Within HISS, Se incorporated on the Br sublattice in a sheet of CaOBr (1 in 8) (remark: doubtful) is found to have a VBM depth below vacuum of 7.81 eV.